DFT results

r²SCAN gives trigonal Ti4In2ON (space group P-3m1) a magnetization M of 0.00 μB/atom.
r2SCAN+rVV10 predicts that orthorhombic SrTe3 (space group Cmcm) has a magnetization M of 0.00 μB/atom.